- a-InGaZnO₄ obtained at a quenching rate of 270 K ps⁻¹, O atom (bonded to 3 In and 1 Zn; 2.56 Å from the defect) at an O vacancy (charge 0; the missing O was bonded to 1 In, 1 Ga and 2 Zn; nearest metals Zn at 1.7 Å, Zn at 1.7 Å, Ga at 1.7 Å, In at 2.4 Å and In at 3.4 Å): r2SCAN meta-GGA (remark: such values missed their lab check; a learned potential made the glass; includes a lasting rearrangement of the glass) C_Q (e²qQ/h) of ¹⁷O 1.85 MHz, quadrupolar asymmetry parameter ηQ 0.62